[DD-r²SCAN] A-lanthanum oxide, nickel-on-lanthanum substitution, M_tot = 3 μ_B at q = 0, M_tot = 2 μ_B at q = -1 (remark: such values missed their lab check): emission width at 0 K (electron capture at charge 0) = 0.61 eV
[DD-r²SCAN] monoclinic gallium oxide, sulfur-on-oxygen substitution, 3-coordinate O site, mean O–Ga bond length 1.91 Å, spin-only moments 1 μB (charge +1) and 0 μB (charge 0) (remark: one charge is never the lowest (negative U); the host also self-traps holes; such values missed their lab check): emission width at 0 K (hole capture at charge 0) = 0.47 eV
[DFT (r2SCAN)] 2H-aluminum nitride, strontium-on-aluminum substitution, M_tot = 2 μ_B at q = +1, M_tot = 1 μ_B at q = 0 (remark: such values missed their lab check): emission width at 0 K (electron capture at charge +1) = 0.38 eV
[DD-r²SCAN] wurtzite GaN (P63mc), Mn on Ga's site next to S on N's site, net spin 4 μB at charge +1 and 5 μB at charge 0, in a metastable form at charge +1 (remark: such values missed their lab check): emission width at 0 K (electron capture at charge +1) = 0.48 eV